First-principles data

Compound & System & Theory & Remark & Conduction band minimum below the vacuum level [eV] \\
\hline
manganese dichloride (MnCl$_{2}$) & freestanding sheet, constrained to the MgCl$_{2}$ lattice & PBE & - & 4.59 \\
ordered ZrSe$_{1.5}$S$_{0.5}$ & freestanding sheet, biaxial in-plane strain ε = -1.5% & LDA & - & 5.50 \\
gallium(II) selenide (GaSe) & freestanding sheet & PBE & - & 3.99 \\
ZrPtS2Se2 & sheet & MS2 & doubtful & 5.16 \\
ordered MoS$_{0.5}$Se$_{1.5}$ & freestanding sheet & r2SCAN & doubtful & 3.76 \\
CdGeI$_{6}$ & freestanding sheet & PBE & - & 5.66 \\
Hf4S5Se3 & sheet & PBE & - & 5.10 \\
MoS2 & sheet & PBEsol & - & 4.18 \\
Bi$_{2}$Te$_{2}$Se & freestanding sheet, biaxial in-plane strain ε = +1% & PBEsol & - & 4.75 \\
stannous oxide (SnO) & freestanding sheet & rSCAN & - & 2.47 \\
ordered GeS$_{0.5}$Se$_{0.5}$ & freestanding sheet, biaxial in-plane strain ε = +1.5% & PBEsol & - & 3.47 \\
magnesium diiodide (MgI$_{2}$) & freestanding sheet, uniaxial strain ε$_{yy}$ = -1.6%, y in-plane and ⊥ shortest lattice vector & PBEsol & - & 2.81 \\
TeI & sheet, -0.75% biaxial strain in its plane & PBEsol & - & 4.59 \\
molybdenum sulfoselenide (MoSeS) & freestanding sheet & HSE06 & doubtful & 3.86 \\
Zr2P2ClBr & sheet & r2SCAN & doubtful & 3.94 \\
W2S3Se & sheet, on the lattice of Re2S3Se & PBEsol & doubtful & 3.97 \\
ordered In$_{0.5}$Ga$_{0.5}$Se & freestanding sheet, uniaxial strain ε$_{yy}$ = +0.8%, y in-plane and ⊥ shortest lattice vector & HSE06+D3(BJ) & doubtful & 4.15 \\
SnSSe & freestanding sheet & HSE06 & doubtful & 4.81 \\
GeSb2S4 & sheet & rev-vdW-DF2 & doubtful & 5.18 \\
diarsenic trisulfide (As$_{2}$S$_{3}$) & freestanding sheet, constrained to the As$_{2}$Se$_{3}$ lattice & RPBE+D3 & - & 4.83 \\
germanium monoselenide (GeSe) & freestanding sheet, biaxial in-plane strain ε = +3% & HSE06@PBE & - & 3.38 \\
ordered HfSe$_{1.5}$S$_{0.5}$ & freestanding sheet, uniaxially strained by +0.8% along a shortest lattice vector & PBEsol & - & 5.11 \\
SnBiSbTe$_{4}$ & freestanding sheet & LDA & - & 4.68 \\
ordered Cd$_{0.5}$Zn$_{0.5}$Cl$_{2}$ & freestanding sheet, biaxial in-plane strain ε = +2% & HSE06 & - & 3.53 \\